Task: estimate the DD-RSH-CAM result for rhombohedral O1 S1 Sr2 (R-3m) (using the Ba2OS cell parameters).
Answer: computed E_gap 4.10 eV

Task: estimate the DFT-r2SCAN result for rhombohedral Hg6 Te7 Zn1 (R3m).
Answer: computed E_gap 0.00 eV